Formula & System & Theory & Harmonic average of the effective mass of holes over crystal directions [m0] \\
\hline
3R-tungsten disulfide & 2D sheet, 1 layer & GLLB-SC & 0.410 \\